DFT results

## monoclinic zirconium oxide (space group P21/c, no. 14), Zr self-interstitial, charge +1, spin 1/2, about C1 symmetry, nucleus: Zr with 7 O at 2.13 to 2.29 Å and 1 Zr at 2.76 Å, 2.76 Å from the atom with the most spin
r2SCAN on HSE06 geometries results
remark: hardly checked against measurements for such a metal; much of the isotropic part may be the PAW potential's error; the isotropic part is numerically unsure by about 3 MHz; the orbital term is left out, and may be large; the isotropic part lacks core polarization; in a test radical the isotropic part was over 25% off the all-electron value
⁹¹Zr isotropic hyperfine coupling constant: -17.8 MHz

## ordered Hf0.5Zr0.5O2 (space group Pc, no. 7), Hf vacancy defect, polar orthorhombic phase, Hf and Zr in alternate (001) planes, charge -1, spin 1/2, about C1 symmetry, nucleus: Zr with 7 O at 2.04 to 2.29 Å, 5.12 Å from the atom with the most spin
DD-PBE0 on HSE06 geometries results
remark: the state is in doubt; the isotropic part is numerically unsure by about 3 MHz; the isotropic part lacks core polarization
⁹¹Zr isotropic hyperfine coupling constant: -0.42 MHz